First-principles data

Within r2SCAN+rVV10, VCu<sub>3</sub>O<sub>6</sub> (space group P-1) is found to have a maximum on-site magnetic moment of 0.62 Bohr magnetons, a J<sub>s</sub> of 0.00 T and an energy advantage of parallel spin alignment over the best alternative arrangement of -9 meV per magnetic atom.